Simulation summary

Crystal  Space group  System  Method  Remark  Result
InGaN2  P3m1  -0.5% uniaxial strain along [11-20]  GFN1-xTB (tight binding)  -  lowest optical phonon at the zone centre (negative if imaginary) 78.90 cm⁻¹
Ta1 Ti1  Cmmm, orthorhombic  [100] axis strained uniaxially by -2.4%  EAM (force field)  -  lowest optical phonon at the zone centre (negative if imaginary) 71.43 cm⁻¹
Li2 S1  Fm-3m, cubic  keeping the Li2Se lattice  DFT (PBE)  -  lowest optical phonon at the zone centre (negative if imaginary) 229.4 cm⁻¹; mean electronic relative permittivity 3.799; long-wavelength refractive index (mean over directions) 1.949; birefringence (extraordinary less ordinary index) 0.000
Ni3 Sb1  P63/mmc, hexagonal  -  r2SCAN meta-GGA  -  lowest optical phonon at the zone centre (negative if imaginary) 103.5 cm⁻¹
Zn2HfSiO6  R3  -  DFT (PBEsol)  -  lowest optical phonon at the zone centre (negative if imaginary) 66.73 cm⁻¹
Ba1 O3 Sn1  Pm-3m, cubic  at 8 gigapascals  rigid-ion Morse (force field)  -  lowest optical phonon at the zone centre (negative if imaginary) 151.2 cm⁻¹
Al1 Hf1 Ni6  P4/mmm, tetragonal  -  MACE-MPA-0 (machine-learned potential)  -  lowest optical phonon at the zone centre (negative if imaginary) 118.1 cm⁻¹
In1 N3 Sc2  Immm, orthorhombic  ε_biax = +2.4% in the (001) plane  PET-OMAD-S (machine-learned potential)  -  lowest optical phonon at the zone centre (negative if imaginary) 136.9 cm⁻¹
Lu1 O3 Sc1  R3m, rhombohedral  -  PET-OMat-S (machine-learned potential)  -  lowest optical phonon at the zone centre (negative if imaginary) 116.2 cm⁻¹
Pb2SSe  R-3m  +1.5% biaxial strain in the (0001) plane, other dimensions held  DFT (PBEsol)  -  lowest optical phonon at the zone centre (negative if imaginary) 36.15 cm⁻¹
Ga1 O4 Sc1 Zn1  R3m, rhombohedral  -  PET-MAD-S 1.6+D3(BJ) (machine-learned potential)  -  lowest optical phonon at the zone centre (negative if imaginary) 103.0 cm⁻¹
Ge1 Sb8 Si5  Pm, monoclinic  -  PET-OMat-S (machine-learned potential)  -  lowest optical phonon at the zone centre (negative if imaginary) -47.28 cm⁻¹
Nb3MoO8  C222  -  SevenNet-0 (machine-learned potential)  doubtful: it relaxed to a cell whose proportions differ from the given one's by over 8%  lowest optical phonon at the zone centre (negative if imaginary) 57.73 cm⁻¹
Hf1 N2 Ti1  P4/mmm, tetragonal  +3% (001) biaxial strain, out-of-plane dimension fixed  DFT (PBEsol)  -  lowest optical phonon at the zone centre (negative if imaginary) 187.6 cm⁻¹
In1 S1  P-6m2, hexagonal  keeping the InSe lattice  CHGNet 0.3.0+D3(BJ) (machine-learned potential)  -  lowest optical phonon at the zone centre (negative if imaginary) 13.32 cm⁻¹
Fe1 Sb1  P63/mmc, hexagonal  -  MACE-MPA-0 (machine-learned potential)  -  lowest optical phonon at the zone centre (negative if imaginary) 103.1 cm⁻¹